First-principles data

| formula | symmetry | functional | result |
|---|---|---|---|
| ScAuAs2O7 | C2 | DFT-r2SCAN | electron density-of-states effective mass 0.55 m_e; effective density of states in the conduction band at room temperature 1e+19 cm^-3; energy difference between the first and second conduction bands 1.56 eV; hole effective mass 4.8 m_e; hole density-of-states effective mass 8.3 m_e; effective density of states in the valence band at room temperature 5.9e+20 cm^-3 |
| C8H6S2 | P21/c | r2SCAN+rVV10 shifted to the HSE06 gap | direct absorption onset at α = 1 μm⁻¹ 3.39 eV; calculated energy difference ΔE (absorption onset minus band gap) 0.17 eV; direct absorption onset at α = 10 μm⁻¹ 3.44 eV; α_direct at λ = 589 nm 0.00 per μm; maximum theoretical PV efficiency for a 0.5-micrometer-thick absorber (direct absorption only) 1.7 % |